Calculated properties

r²SCAN run on monoclinic HfO2 [P21/c], P on O's site, on the O site with 3 Hf neighbours at a mean 2.08 Å, net spin 1 μB at charge +2 and 0 μB at charge +1, in a metastable form at charge +1 (remark: it has rearranged away from the named sites; one charge is never the lowest (negative U); the host also self-traps holes; such energies were too low in their lab check) finished: vertical emission energy if radiative (hole capture at charge +1) = 1.03 eV, vertical photoionization energy (hole release from charge +2) = 2.87 eV
HISS run on beta-gallium(III) oxide, point defect C_O, O sublattice position coordinated by 4 Ga atoms, mean separation 2.01 Å, total spin magnetization 1 μB (charge state -1), 0 μB (charge state -2), metastable state of the -1 defect (remark: the host also self-traps holes; such values missed their lab check) finished: vertical emission energy if radiative (hole capture at charge -2) = 2.82 eV, vertical photoionization energy (hole release from charge -1) = 5.29 eV
DD-r2SCAN run on ordered Hf0.5Zr0.5O2 [Pc], point defect Mg_Hf, total spin moment of 1 μB in the +1 charge state and 0 μB in the 0 charge state, with a metastable structure in the 0 charge state (remark: the same atoms are lower as another defect; such values missed their lab check) finished: vertical emission energy if radiative (electron capture at charge +1) = 3.54 eV
HISS run on alpha-quartz silica [P3221], point defect Mg_Si, net spin moment: 1 μB for charge +1, 0 μB for charge 0 (remark: it has rearranged away from the named sites; the same atoms are lower as another defect; such values missed their lab check) finished: vertical emission energy if radiative (electron capture at charge +1) = 5.34 eV, vertical photoionization energy (electron release from charge 0) = 8.71 eV, vertical emission energy if radiative (hole capture at charge 0) = 0.26 eV, vertical photoionization energy (hole release from charge +1) = 3.63 eV